Calculated properties

Sn8Bi2As3P (Pm)
functional: GGA-PBEsol
density: 7.368 g/cm3
mean nearest-neighbour distance: 2.854 Å
unit cell dimension a: 7.129 Å
b-axis length: 4.139 Å
unit cell dimension c: 12.63 Å
interaxial angle β in the conventional cell: 100.9 °

Cs4Sn3PbBr12 (I4/m)
functional: HSE
density: 4.250 g/cm3
mean nearest-neighbour distance: 3.113 Å
unit cell dimension a: 11.62 Å
unit cell dimension c: 11.88 Å
average bond length from Pb to its 6 closest atoms: 2.996 Å
average bond length from Sn to its 6 closest atoms: 2.953 Å

orthorhombic Mn₃Fe₂Co₆Ge (Imm2, No. 44)
functional: r²SCAN
density: 8.450 g/cm3
mean nearest-neighbour distance: 2.448 Å
unit cell dimension a: 4.017 Å
b-axis length: 5.695 Å
unit cell dimension c: 12.07 Å
average bond length from Mn to its 8 closest atoms: 2.470 Å

orthorhombic Li₃Zn₅Ag₆ (Amm2, No. 38)
functional: r²SCAN
density: 7.774 g/cm3
mean nearest-neighbour distance: 2.689 Å
unit cell dimension a: 4.530 Å
b-axis length: 4.534 Å
unit cell dimension c: 20.70 Å
average bond length from Li to its 14 closest atoms: 2.873 Å

orthorhombic La₄Y₄Sn₃GeO₂ (Amm2, No. 38)
functional: r²SCAN
density: 6.176 g/cm3
mean nearest-neighbour distance: 2.764 Å
unit cell dimension a: 6.588 Å
b-axis length: 6.589 Å
unit cell dimension c: 17.00 Å
average bond length from Sn to its 9 closest atoms: 3.314 Å

cubic Ta₃MoC₄ (Pm3̄m, No. 221)
functional: r²SCAN
density: 12.99 g/cm3
mean nearest-neighbour distance: 2.222 Å
unit cell dimension a: 4.444 Å
average bond length from Ta to its 6 closest atoms: 2.222 Å
average bond length from Mo to its 6 closest atoms: 2.222 Å

monoclinic W₄Se₂STe₅ (Cm, No. 8)
functional: r2SCAN+rVV10
density: 9.095 g/cm3
mean nearest-neighbour distance: 2.582 Å
unit cell dimension a: 28.48 Å
b-axis length: 3.436 Å
unit cell dimension c: 5.943 Å
interaxial angle β in the conventional cell: 101.0 °

orthorhombic Ba₃CaS₄ (Cmmm, No. 65)
functional: HSE
density: 3.956 g/cm3
mean nearest-neighbour distance: 3.068 Å
unit cell dimension a: 8.837 Å
b-axis length: 12.48 Å
unit cell dimension c: 4.416 Å
average bond length from Ba to its 6 closest atoms: 3.159 Å